DFT-HSE06 gives Cu3Au2Sn (C2/m) (-3% biaxial strain in the (010) plane) an electronic DOS in a window of about ±0.2 eV centered on the Fermi energy of 0.239 states/eV per atom.
LDA (VWN)+SOC gives Ti3TaO (Pm-3m) an electronic DOS in a window of about ±0.2 eV centered on the Fermi energy of 0.865 states/eV per atom.
DFT-r2SCAN gives MgGa2Ge (P4/mmm) (remark: doubtful: it relaxed to a cell whose proportions differ from the given one's by over 8%) an electronic DOS in a window of about ±0.2 eV centered on the Fermi energy of 0.388 states/eV per atom, a Fermi velocity averaged over the Fermi surface of 10.44 10⁵ m/s, a Hill-averaged shear modulus G_H of 12.37 GPa, a modulus of elasticity (Hill average) of 34.73 GPa, an elastic stiffness coefficient c11 of 98.68 GPa and an elastic stiffness coefficient c12 of 47.48 GPa.
DFT-HSE06 predicts that Sr2Ir2AlSi (P4mm) (-3% biaxial strain in the (001) plane) has an electronic DOS in a window of about ±0.2 eV centered on the Fermi energy of 0.542 states/eV per atom.
DFT-HSE06 gives HfIrRhNi (Pmmm) an electronic DOS in a window of about ±0.2 eV centered on the Fermi energy of 0.583 states/eV per atom and a Fermi velocity averaged over the Fermi surface of 4.612 10⁵ m/s.
HSE12s gives In4AlN2Sb3 (R3m) (remark: doubtful) an electronic DOS in a window of about ±0.2 eV centered on the Fermi energy of 0.148 states/eV per atom.
DFT-PBEsol predicts that RuSi (Pnma) has an electronic DOS in a window of about ±0.2 eV centered on the Fermi energy of 0.661 states/eV per atom, a Hill-averaged shear modulus G_H of 112.1 GPa, a modulus of elasticity (Hill average) of 291.2 GPa, a Poisson's ratio from the Hill-averaged bulk and shear moduli of 0.299, a longitudinal acoustic velocity (polycrystalline average) of 6.962 km/s and a polycrystalline shear wave velocity of 3.727 km/s.
mBEEF predicts that ZrAuZn4 (P6/mmm) (+0.8% biaxial strain in the (11-20) plane) has an electronic DOS in a window of about ±0.2 eV centered on the Fermi energy of 0.389 states/eV per atom.
r2SCAN+SOC predicts that Cu2GeTe3 (Imm2) has an electronic DOS in a window of about ±0.2 eV centered on the Fermi energy of 0.142 states/eV per atom.
optPBE-vdW gives Ti6PtAl (Pm-3) an electronic DOS in a window of about ±0.2 eV centered on the Fermi energy of 1.512 states/eV per atom.
DFT-PBEsol predicts that Sc3GaO (Pmmm) has an electronic DOS in a window of about ±0.2 eV centered on the Fermi energy of 0.546 states/eV per atom, a Hill-averaged shear modulus G_H of 42.36 GPa, a modulus of elasticity (Hill average) of 111.3 GPa, a direction-averaged Drude plasma frequency of 3.345 eV, a product of resistivity and electron mean free path, averaged over directions of 16.82 10⁻¹⁶ Ω m² and a Poisson's ratio from the Hill-averaged bulk and shear moduli of 0.313.
DFT-PBEsol gives Ti2Se3 (R-3c) an electronic DOS in a window of about ±0.2 eV centered on the Fermi energy of 0.807 states/eV per atom.
optPBE-vdW predicts that Nb2VW (Fm-3m) has an electronic DOS in a window of about ±0.2 eV centered on the Fermi energy of 1.316 states/eV per atom and a Fermi velocity averaged over the Fermi surface of 4.859 10⁵ m/s.
DFT-r2SCAN gives Fe2RuZn3 (P4/mmm) (on the lattice of Fe2RuAl3) (remark: doubtful: it relaxed to a cell whose proportions differ from the given one's by over 8%) an electronic DOS in a window of about ±0.2 eV centered on the Fermi energy of 0.534 states/eV per atom, a near-E_F spin polarization of -54.25 % and a max. atomic spin moment m_s of 2.871 Bohr magnetons.
DFT-r2SCAN predicts that ZrZnGa (C2/m) (on the lattice of ZrAuGa) has an electronic DOS in a window of about ±0.2 eV centered on the Fermi energy of 0.338 states/eV per atom, a direction-averaged Drude plasma frequency of 3.341 eV and a product of resistivity and electron mean free path, averaged over directions of 22.56 10⁻¹⁶ Ω m².
DFT-PBEsol predicts that Au2Si (Cmc21) has an electronic DOS in a window of about ±0.2 eV centered on the Fermi energy of 0.138 states/eV per atom and a structural energy difference relative to the Fm-3m form of 27.15 meV per atom.